* half-Heusler CoMnTe: r2SCAN meta-GGA cell volume per atom 16.6 Å³ per atom
* Cd3PbS4 (space group #8): MACE-MPA-0 (machine-learned potential) cell volume per atom 27.4 Å³ per atom